Simulation summary

crystal	symmetry	theory	remark	formation energy [eV/atom]
strontium indium sulfide SrIn2S4	I422	r2SCAN+D3(BJ)-ATM	-	-1.31
Cu3PSe4	I-42m	SevenNet-0 (machine-learned potential)	-	-0.15
Ag4Sn	C2/m	HSE	doubtful: it includes the strain energy of another functional's geometry	-0.02
TaHfSi	Fmmm	LDA	-	-0.71
zirconium platinum selenide Zr3PtSe8	P-3m1	BEEF-vdW	-	-1.09
ordered Ba0.5Sr0.5PbO3	I-42m	HSE	-	-1.68
Sc3TiGa2Co6	Immm	HSE	-	-0.23
W-Ta-Nb-Ru compound WTaNbRu3	P4mm	HSE	doubtful: it includes the strain energy of another functional's geometry	-0.21
ordered In0.5Al0.25Ga0.25Se	P1	GGA-PBEsol	-	-0.54
Zr-Ta-Rh compound Zr2Ta2Rh	I4/mmm	TM	doubtful: it includes the strain energy of another functional's geometry	-0.30
zirconium vanadium sulfide ZrVS4	P2/m	r2SCAN+D3(BJ)	-	-1.41
Cu-Mg-Zn compound CuMg3Zn2	Amm2	PET-OMat-S (machine-learned potential)	-	-0.07
Ta-Ni-Cu-Al compound TaNiCuAl	F-43m	LDA	-	-0.29
magnesium silicide Mg2Si3	Pnnm	rMS-RPBEl	-	0.34
SnPtS2Se2	P3m1	r2SCAN-L	doubtful: it includes the strain energy of another functional's geometry	-0.41
CsMgAs	P4/nmm	GGA-PBEsol	-	-0.69
W-Nb-Al compound WNb2Al	P4/mmm	HSE	-	-0.16
Co-Hf-V compound Co4Hf3V	Im-3m	TPSS	doubtful: it includes the strain energy of another functional's geometry	-0.31
Zr3CN	R32	LAK	doubtful: it includes the strain energy of another functional's geometry	-1.09
K2PdO2	Cmc21	HSE	-	-1.06
Pt3Cd	P4/mmm	rev-vdW-DF2	-	-0.13
barium aluminum zirconium oxide BaAl2ZrO6	P-3m1	r²SCAN	-	-3.14
TiTa2Ge6	C222	LDA	doubtful: it includes the strain energy of another functional's geometry	-0.40
ordered KAl0.5Ga0.5Se2	I-4	MS-PBEl	-	-1.05
Rh-Pt-Mg compound RhPt2Mg3	P4/mmm	GGA-PBEsol	-	-0.68
CaGeIn4Se8	R3m	TM	doubtful: it includes the strain energy of another functional's geometry	-0.63
B2Al3N3P2	R3m	GGA-PBEsol	-	-0.53
ordered Sr0.5Ca0.5Mg2PAs	Cm	r²SCAN	-	-1.14
strontium yttrium silver selenide SrYAgSe3	Cmcm	GGA-PBEsol	-	-1.53
In-Zn compound In5Zn	Cmmm	GGA-PBEsol	-	0.06
lanthanum lutetium yttrium oxide LaLuY2O6	Pm	SevenNet-l3i5 (machine-learned potential)	-	-3.49
ordered In0.75Al0.25P0.625As0.375	Cm	GGA-PBEsol	-	-0.27